formula	symmetry	system	theory	remark	formation energy (EF = Eg/2) [eV]
yttrium aluminum nitride YAl7N8	No. 8	nitrogen on the aluminum site, site 4b at 0.25 0.26 0.51, in the growth that favours it most	r2SCAN with HSE06 band edges	further charges may be stable	6.70
ZnCaOS	No. 186	calcium-site vacancy, in the growth that favours it most	r2SCAN with HSE06 band edges	-	2.42
corundum-type In2O3	-	zirconium-for-indium substitution, in the growth that favours it most	r2SCAN with HSE06 band edges	Its formation energy is below zero at every Fermi level, so either the crystal takes up this defect in bulk, or a competing phase that would limit it isn't listed	-1.54
MoWTe2Se2	No. 187	tungsten-site vacancy, in the growth that favours it most	r2SCAN+rVV10 with HSE06 band edges	further charges may be stable	4.27